DFT results

Formula  Space group  Theory  Calculated direct gap Eg,dir [eV]
silver aluminate  P6₃/mmc  HSE  4.135